crystal, case, functional, remark, longest F-Si bond length in the adsorbate [Å], intramolecular Si–Cl bond length of the adsorbed species [Å]
"SiClF3 adsorbed on (112)-oriented, Si-terminated tetragonal WSi2 after prior adsorption of 9.6 F atoms/nm²", slab cell with a surface area of 1.24 nm², rev-vdW-DF2, the surface itself rearranges; may include a further rebuilding of the surface, 1.59, 2.01